Computed values

Within PET-OMat-S (machine-learned potential), tetragonal FeCoB$_2$ [I-4m2] is found to have a volume of 7.9 Å³ per atom.
A nanosheet of GaSb$_3$Te$_6$ was studied in GGA-PBE (remark: doubtful), where its work function equals 4.91 eV.